Calculated properties

At the ωB97M-V/SMD//B3LYP-D4 level, the fifth transition state in the aqueous cleavage of the Sn-O bond of Sn(CH3)(OH)2-OSn(OH)2CH3 (a cluster model of a tin-oxo resist) by two HF (3 further explicit waters, etchant at 1 mol/L, its parts already together, a path on which the metal first binds the new group; at this point: Sn-O breaks) shows a Sn-O WBO (bond to leaving group) of 0.06, an intrinsic atomic orbital partial charge on the central tin atom of 1.93 e and a charge of the departing O atom in the intrinsic atomic orbital basis of -0.86 e.

According to ωB97M-V/SMD//B3LYP-D4, the first intermediate in the aqueous cleavage of the Sn-O bond of Sn(OH)3-OSn(OH)2CH3 (a cluster model of a tin-oxo resist) by HF with H3O⁺ (3 further explicit waters, etchant at 1 mol/L, its parts already together, a path on which the metal first binds the new group; at this point: with the bond whole and a new group other than water on the metal) has a Sn-O WBO (bond to leaving group) of 0.59, an intrinsic atomic orbital partial charge on the central tin atom of 1.98 e, a charge of the departing O atom in the intrinsic atomic orbital basis of -1.00 e and a Wiberg bond order of the new Sn–F bond of 0.42.

At the ωB97M-V/SMD//B3LYP-D4 level, the third transition state in the aqueous cleavage of the Sn-O bond of Sn(CH3)(OH)2-OSn(OH)2CH3 (a cluster model of a tin-oxo resist) by HF2⁻ (3 further explicit waters, etchant at 1 mol/L, a path on which the metal first binds the new group; at this point: 2 H transfers) shows a Sn-O WBO (bond to leaving group) of 0.40, an intrinsic atomic orbital partial charge on the central tin atom of 1.89 e and a charge of the departing O atom in the intrinsic atomic orbital basis of -0.93 e.

According to ωB97M-V/SMD//B3LYP-D4, the third transition state in the aqueous cleavage of the Sn-O bond of Sn(OH)3-OSi(OH)3 (a cluster model of a silicate of Sn) by F⁻ (3 further explicit waters, etchant at 1 mol/L, a path on which the metal first binds the new group; at this point: Sn-O breaks) has a Sn-O WBO (bond to leaving group) of 0.04, an intrinsic atomic orbital partial charge on the central tin atom of 2.00 e and a charge of the departing O atom in the intrinsic atomic orbital basis of -0.93 e.

According to ωB97M-V/SMD//B3LYP-D4, the SnO$_{2}$ model cluster Sn(OH)$_{3}$-OSn(OH)$_{3}$ at the first transition state of its tin–oxygen bond cleavage by H$_{3}$PO$_{4}$ in aqueous medium (3 further explicit waters, etchant at 1 mol/L, a path on which the metal first binds the new group; at this point: Sn-O forms and H transfer) has a Sn-O WBO (bond to leaving group) of 0.34, an intrinsic atomic orbital partial charge on the central tin atom of 1.97 e, a charge of the departing O atom in the intrinsic atomic orbital basis of -0.84 e and a Wiberg bond order (WBO) of the forming tin–oxygen bond of 0.06.

At the ωB97M-V/SMD//B3LYP-D4 level, the transition state in the aqueous cleavage of the Sn-O bond of Sn(OH)3-OIn(OH)2(H2O) (a cluster model of an oxide of In, Ga, Zn or Sn, such as IGZO or ITO) by water (3 further explicit waters, in pure water, hydrolysis; at this point: Sn-O breaks) shows a Sn-O WBO (bond to leaving group) of 0.04, an intrinsic atomic orbital partial charge on the central tin atom of 1.95 e and a charge of the departing O atom in the intrinsic atomic orbital basis of -0.93 e.

According to ωB97M-V/SMD//B3LYP-D4, the first transition state in the aqueous cleavage of the Sn-O bond of Sn(OH)3-OIn(OH)2(H2O) (a cluster model of an oxide of In, Ga, Zn or Sn, such as IGZO or ITO) by H2O2 (keeping its O-O bond) (3 further explicit waters, etchant at 1 mol/L, a path on which the metal first binds the new group; at this point: Sn-O forms) has a Sn-O WBO (bond to leaving group) of 0.45, an intrinsic atomic orbital partial charge on the central tin atom of 1.97 e, a charge of the departing O atom in the intrinsic atomic orbital basis of -0.87 e and a Wiberg bond order (WBO) of the forming tin–oxygen bond of 0.04.

At the ωB97M-V/SMD//B3LYP-D4 level, the transition state in the aqueous cleavage of the Sn-O bond of Sn(OH)3-OSn(OH)3 (a cluster model of SnO2) by acid hydrolysis with H3O⁺ (no further explicit waters, etchant at 1 mol/L, hydrolysis; at this point: Sn-O breaks and H transfer) shows a Sn-O WBO (bond to leaving group) of 0.06, an intrinsic atomic orbital partial charge on the central tin atom of 2.04 e and a charge of the departing O atom in the intrinsic atomic orbital basis of -0.87 e.

According to ωB97M-V/SMD//B3LYP-D4, the 2nd TS for Sn-O cleavage with HF$_{2}$⁻(aq) as the etching species and the Sn(OH)$_{3}$-OSn(OH)$_{3}$ cluster standing in for SnO$_{2}$ (1 further explicit water, etchant at 1 mol/L, a path on which the metal first binds the new group; at this point: H transfer) has a Sn-O WBO (bond to leaving group) of 0.48, an intrinsic atomic orbital partial charge on the central tin atom of 2.01 e and a charge of the departing O atom in the intrinsic atomic orbital basis of -0.94 e.

At the ωB97M-V/SMD//B3LYP-D4 level, the transition state in the aqueous cleavage of the Sn-O bond of Sn(OH)3-OSn(OH)3 (a cluster model of SnO2) by water (2 further explicit waters, in pure water, hydrolysis; at this point: Sn-O breaks) shows a Sn-O WBO (bond to leaving group) of 0.03, an intrinsic atomic orbital partial charge on the central tin atom of 1.98 e and a charge of the departing O atom in the intrinsic atomic orbital basis of -0.92 e.

At the ωB97M-V/SMD//B3LYP-D4 level, the intermediate (IM) on the aqueous-phase pathway for Sn–O bond breaking by NH$_{3}$ in the Sn(OH)$_{3}$-OSn(OH)$_{3}$ cluster model of SnO$_{2}$ (3 further explicit waters, etchant at 1 mol/L, a path on which the metal first binds the new group; at this point: with the bond whole and a new group other than water on the metal) shows a Sn-O WBO (bond to leaving group) of 0.37, an intrinsic atomic orbital partial charge on the central tin atom of 1.94 e, a charge of the departing O atom in the intrinsic atomic orbital basis of -0.86 e and a Wiberg bond order of the new Sn–N bond of 0.39.

At the ωB97M-V/SMD//B3LYP-D4 level, the third transition state in the aqueous cleavage of the Sn-O bond of Sn(OH)3-OSi(OH)3 (a cluster model of a silicate of Sn) by HF2⁻ (3 further explicit waters, etchant at 1 mol/L, a path on which the metal first binds the new group; at this point: 2 H transfers) shows a Sn-O WBO (bond to leaving group) of 0.35, an intrinsic atomic orbital partial charge on the central tin atom of 2.00 e and a charge of the departing O atom in the intrinsic atomic orbital basis of -0.96 e.

According to ωB97M-V/SMD//B3LYP-D4, the second intermediate in the aqueous cleavage of the Sn-O bond of Sn(OH)3-OGa(OH)2(H2O) (a cluster model of an oxide of In, Ga, Zn or Sn, such as IGZO or ITO) by oxalic acid (3 further explicit waters, etchant at 1 mol/L, a path on which the metal first binds the new group; at this point: with the bond whole and a new group other than water on the metal) has a Sn-O WBO (bond to leaving group) of 0.42, an intrinsic atomic orbital partial charge on the central tin atom of 1.98 e and a charge of the departing O atom in the intrinsic atomic orbital basis of -0.84 e.

At the ωB97M-V/SMD//B3LYP-D4 level, the third transition state in the aqueous cleavage of the Sn-O bond of Sn(OH)2F-OSn(OH)3 (a cluster model of SnO2) by HF with H3O⁺ (3 further explicit waters, etchant at 1 mol/L, its parts already together, a path on which the metal first binds the new group; at this point: Sn-O breaks) shows a Sn-O WBO (bond to leaving group) of 0.06, an intrinsic atomic orbital partial charge on the central tin atom of 2.06 e and a charge of the departing O atom in the intrinsic atomic orbital basis of -0.71 e.

At the ωB97M-V/SMD//B3LYP-D4 level, aqueous Sn(OH)3-OIn(OH)2(H2O) (before any attack on the bond shown by the dash) shows a Sn-O WBO (bond to leaving group) of 0.81, an intrinsic atomic orbital partial charge on the central tin atom of 2.01 e, a charge of the departing O atom in the intrinsic atomic orbital basis of -1.06 e, an E$_{HOMO}$ of -10.721 eV and a LUMO level (possibly a diffuse orbital) of -0.364 eV.

According to ωB97M-V/SMD//B3LYP-D4, the second intermediate in the aqueous cleavage of the Sn-O bond of Sn(OH)3-OSi(OH)3 (a cluster model of a silicate of Sn) by HF with H3O⁺ (3 further explicit waters, etchant at 1 mol/L, its parts already together, a path on which the metal first binds the new group; at this point: with the bond whole and a new group other than water on the metal) has a Sn-O WBO (bond to leaving group) of 0.32, an intrinsic atomic orbital partial charge on the central tin atom of 2.03 e, a charge of the departing O atom in the intrinsic atomic orbital basis of -0.87 e and a Wiberg bond order of the new Sn–F bond of 0.50.